Computed values

[r2SCAN meta-GGA] Ag8CuNi intermetallic [Cmmm], -1.5% biaxial strain in the (001) plane: near-Fermi-level density of states (DOS, window half-width ≈ 0.2 eV) = 0.310 states/eV per atom, strain-induced change in total energy = 2.738 meV per atom, ⟨σ∥⟩ (tension positive) = -1.874 GPa
[HSE06 hybrid DFT] cesium magnesium beryllium iodide CsMgBeI5 [P1]: ρ = 3.713 g/cm³, mean nearest-neighbour distance = 2.680 Å, lattice parameter a = 6.509 Å, b-axis lattice constant = 7.044 Å, unit cell dimension c = 8.843 Å, first-shell ⟨d⟩ at the I site = 2.467 Å
[SCAN] magnesium cadmium tin telluride Mg2CdSnTe4 [P2/m]: mean atomic volume = 28.1 Å³/atom
[PET-OMat-S (machine-learned potential)] SrMnCoP2 [I-4m2], on the lattice of SrMnIrP2 (remark: without LO-TO splitting): top zone-centre optical mode = 367 cm-1